[r²SCAN with semicore states] amorphous In-Zn oxide (In:Zn = 1:5), defect-free (remark: such values missed their lab check; a learned potential made the glass): mean size of the quadrupole coupling C_Q of ⁶⁷Zn (highest of 6 quenched samples) = 21.7 MHz, scatter (1σ) of the mean size of the quadrupole coupling C_Q of ⁶⁷Zn (over 6 quenched samples) = 0.8 MHz